Compound	Case	Functional	Mean Si–N distance (defect Si to 4 N neighbours) [Å]	Mean Be–N distance (defect Be to 3 N neighbours) [Å]
wurtzite AlN	complex formed by silicon replacing aluminum and beryllium replacing aluminum, charge state 0, C1 symmetry	HSE06 at r2SCAN's lattice	1.776	1.797